Calculated properties

## first intermediate in solution-phase (aqueous) Si-N bond cleavage of SiF3-NHSiF3, a Si₃N₄ cluster model, by HF together with H3O⁺, 3 further explicit waters, etchant at 1 mol/L, its parts already together, associative path; at this point: adduct
ωB97M-V/SMD//B3LYP-D4 results
WBI(Si–N_leaving): 0.72
IAO charge on the central Si atom: 2.02 e
q_IAO(leaving N): -1.22 e

## F-terminated Si(100)-(2×1) (one F per dimer atom), N atom (in C8H24N4Zr; bonded to 2 C and Zr; one of 2 alike) of reacted Zr(NMe2)4 (split into C4H12F2N2Zr (with F2 from the slab, with no bond to the surface) and 2 × C2H6N (on Si)), adsorbed at an areal density of 0.85/nm²
r2SCAN+rVV10 results
remark: other products may be lower
smallest bond length d(N–C): 1.44 Å
largest bonded N–C distance: 1.45 Å
interatomic distance between bonded N and Zr atoms: 2.05 Å
Δz above the uppermost heavy atom of the adsorbate-free surface: 2.9 Å

## hydroxylated α-cristobalite SiO2(101) (single silanols, 4.9 OH/nm²), reaction O-AlMeCl* + N2O → O-AlCl(OMe)* + N2 (oxidant's insertion; following O-H* + AlMe2Cl → O-AlMeCl* + CH4; the grafted Al is bonded to one O and one OH of the surface), 1.63 nm² supercell
rev-vdW-DF2//r2SCAN+rVV10 results
remark: not checked against measurements
intrinsic activation energy (adsorbed state to transition state): 1.62 eV
ΔE‡ relative to separated reactants: 1.39 eV
reverse barrier from the adsorbed products: 4.67 eV
overall Ea (max. rise from any state to a later state, incl. desorption): 1.62 eV

## reaction Mo(PhEt)2(g) → Mo(s) + 2 PhEt(g), PhEt: ethylbenzene
RPBE//rev-vdW-DF2 results
remark: this method missed its lab check, putting depositions too far uphill
reaction energy (electronic): -1.84 eV
free energy of reaction, ΔGr, at 200 °C and a partial pressure of 1 bar for each gas: -2.81 eV
free energy of reaction, ΔGr, at 300 °C and a partial pressure of 1 bar for each gas: -3.01 eV
free energy of reaction, ΔGr, at 400 °C and a partial pressure of 1 bar for each gas: -3.21 eV

## aminated monoclinic HfO2(001), with 3.8 bridging NH2 and 3.8 bridging OH per nm², N atom (in C8H25HfN4; bonded to H, 2 C and Hf; donating an H bond to O) of reacted Hf(NMe2)4 (turned into C8H25HfN4 (with H from the slab, on N and O)), coverage 0.95 per nm²
r2SCAN ΔSCF on r2SCAN+rVV10 geometries results
remark: its lab check passed, but had no case like this; the surface is metastable, as it has a lower form; other products may be lower
BE(N 1s) relative to E_vac of the surface prior to adsorption (single-line experimental calibration): 403.96 eV

## α-aluminum(III) oxide in #167, Cu_i, net spin moment: 2 μB for charge +3, 1 μB for charge +2
DD-r2SCAN results
remark: such values missed their lab check
E(q = +3, Req of q = +2) − E(q = +3, Req of q = +3): 1.30 eV
Huang–Rhys S of the final charge state +3 after a vertical transition at the geometry of charge state +2: 17
energy of the effective phonon mode at charge +3, 1D configuration coordinate for the +3/+2 transition: 70 meV
E(q = +2, Req of q = +3) − E(q = +2, Req of q = +2): 1.41 eV
Huang–Rhys S of the final charge state +2 after a vertical transition at the geometry of charge state +3: 18
energy of the effective phonon mode at charge +2, 1D configuration coordinate for the +3/+2 transition: 72 meV

## wurtzite AlN in P63mc, Hf on Al's site next to S on N's site, in its lowest form at each charge
HSE06 results
remark: not checked against measurements
defect level E(+1/0) − Ev, hydrostatic strain with ΔV/V₀ = -1.5%: 4.610 eV
defect level E(+1/0) − Ev, hydrostatic strain with ΔV/V₀ = +1.5%: 4.588 eV
Fermi level above EV at which the stable charge state changes between +1 and 0, with -2% biaxial strain in the (001) plane: 4.668 eV
Fermi level above EV at which the stable charge state changes between +1 and 0, with +2% biaxial strain in the (001) plane: 4.500 eV
(+1/0) charge transition level above the VBM at -1% strain under uniaxial stress along [100], most favorable defect orientation: 4.633 eV
(+1/0) charge transition level above the VBM at +1% strain under uniaxial stress along [100], most favorable defect orientation: 4.601 eV

## GaN(10-10) with one OH on each top Ga and one H on each top N, after 1.0 OH per nm² are replaced by Cl, 0.99 nm² surface cell
r2SCAN+rVV10 results
remark: from a provisional projection
mean ICOHP of the intact Ga–N back bonds before modification, for surface Ga bonded to 1 Cl of the added atoms: -5.52 eV
bond-averaged ICOHP for intact back bonds from surface Ga with 1 added Cl to neighboring N, after modification: -5.61 eV

## GaSb in F-43m, O on Sb's site at the Sb core of the 90° Shockley partial, Burgers vector 1/6⟨112⟩, line along ⟨110⟩, glide plane (111), core structure: glide set, with the double-period reconstruction, one defect per 17.3 Å of line
dielectric-dependent r2SCAN hybrid on r2SCAN geometries results
remark: the same calculation in r2SCAN missed its lab check in Si; includes the potential of a charged line, which depends on the cell; an electronic state is unsure
binding energy to the dislocation in charge state -1 (positive = attractive): 1.93 eV

## amorphous InGaZnO4, Zn atom (bonded to 5 O; to 4 O without the defect; 3.17 Å from the defect) at an O vacancy holding one H (charge -1; as H on metal; the missing O was bonded to 2 Ga and 1 Zn; nearest metals Ga at 1.4 Å, Zn at 1.9 Å, Ga at 2.3 Å, Ga at 3.0 Å and Zn at 3.4 Å)
r²SCAN results
remark: such values missed their lab check; a learned potential made the glass; it may ionize in a larger cell; metals trap two of the electrons, and in HSE06 such forms are almost never as stable as charge +1
⁶⁷Zn NQCC (C_Q): 20.4 MHz
electric-field-gradient (EFG) asymmetry η: 0.54

## monoclinic ZrO2 in P21/c, C on O's site next to Y on Zr's site, charge +3, at a 3-fold site of O, C1 symmetry, local vibrational mode: the 3rd highest of 3
PBEsol at r2SCAN's lattice results
remark: its lab check passed, but had no case like this
harmonic wavenumber: 830 cm⁻¹

## gaseous SnFCl, name: chlorofluorotin
binary-encounter-Bethe (BEB) theory on G0W0 levels//ωB97X-D3(BJ) results
remark: not checked against measurements
Maxwellian electron-impact ionization rate coefficient at Te = 2 eV: 1.8e-16 m³/s
Maxwellian electron-impact ionization rate coefficient at Te = 3 eV: 1.7e-15 m³/s
Maxwellian electron-impact ionization rate coefficient at Te = 5 eV: 1.1e-14 m³/s
Maxwellian electron-impact ionization rate coefficient at Te = 10 eV: 6e-14 m³/s

## Ir(111)-(2×2)-O (θ = 1/4, fcc sites), Co atom (bonded to 7 C, and to Ir of the surface) of intact adsorbed CoCp(CO)2, adsorbed at an areal density of 0.98/nm²
r2SCAN+rVV10 results
remark: at best metastable, as a reacted form is lower; a bond of the surface opens
smallest bond length d(Co–C): 1.89 Å
largest bonded Co–C distance: 2.19 Å
Co–Ir(surf) bond length: 2.71 Å
Δz above the uppermost heavy atom of the adsorbate-free surface: 1.0 Å

## amorphous In-Ga-Zn-O (In:Ga:Zn = 3:2:1), O atom (bonded to 2 In and 2 Ga; 3.07 Å from the defect) at an O vacancy (charge 0; the missing O was bonded to 1 In, 1 Ga and 1 Zn; nearest metals Zn at 1.6 Å, Ga at 1.6 Å, In at 2.2 Å, Ga at 3.2 Å and Ga at 3.7 Å)
HSE06 on r2SCAN geometries results
remark: such values missed their lab check; a learned potential made the glass
oxygen-17 quadrupolar coupling C_Q: 2.79 MHz

## gaseous MgH, name: magnesium monohydride
binary-encounter-Bethe (BEB) theory on G0W0 levels//ωB97X-D3(BJ) results
remark: not checked against measurements
total electron ionization cross section at 8 eV: 0.287 Å²
total electron ionization cross section at 10 eV: 0.915 Å²
total electron ionization cross section at 12 eV: 1.76 Å²
total electron ionization cross section at 15 eV: 2.83 Å²
total electron ionization cross section at 20 eV: 3.90 Å²
total electron ionization cross section at 30 eV: 4.68 Å²

## amorphous In-Ga-Zn-O (In:Ga:Zn = 1:4:1), O atom (neighbours Ga at 1.82 Å (which has 4 O), Zn at 1.93 Å (3 O), In at 2.11 Å (6 O)), defect-free, melt-quenched sample 4
LAK ΔSCF on r2SCAN geometries results
remark: not checked against measurements; a learned potential made the glass
O 1s XPS binding energy shift vs. the mean over O atoms in the defect-free film: -0.52 eV